transition-state theory on optB88-vdW//r2SCAN+rVV10 predicts that the reaction F* + Hf(MeCp)2Me(OMe) → OMe* + Hf(MeCp)2MeF (Hf(MeCp)2Me(OMe) = methoxo(methyl)bis(methylcyclopentadienyl)hafnium) on a-HfO2 with 6.7 F/nm² (1.19 nm² slab cell, gas phase at 10 Pa) (remark: r2SCAN+rVV10 missed its lab check on sticking probabilities; one patch of a glass that a learned potential made; the saddle may be that of another motion; the slab has a lower form) has a base-10 logarithm of the per-site net rate in s⁻¹ at 150 °C, assuming no competing reactions of 0.3, a base-10 logarithm of the per-site net rate in s⁻¹ at 250 °C, assuming no competing reactions of 3.6, a base-10 logarithm of the per-site net rate in s⁻¹ at 350 °C, assuming no competing reactions of 3.8 and a base-10 logarithm of the per-site net rate in s⁻¹ at 450 °C, assuming no competing reactions of 3.0.